First-principles data

According to PW91, GeHfSiO6 (space group P1, No. 1) (remark: doubtful: it includes the strain energy of another functional's geometry) has an alloy formation enthalpy from the C2 parent compounds GeSi2O6 and GeHf2O6 of 6.351 meV/atom.